Simulation summary

G0W0@ωB97X-D3(BJ)//ωB97X-D3(BJ) predicts that gaseous 2-C4F8 (name: (E)-octafluoro-2-butene) (remark: not checked against measurements) has a vertical ionization energy from occupied level 17 (counted from the HOMO, degenerate levels as one) of 27.4 eV, a vertical ionization energy from occupied level 18 (counted from the HOMO, degenerate levels as one) of 39.0 eV and a vertical ionization energy from occupied level 19 (counted from the HOMO, degenerate levels as one) of 39.8 eV.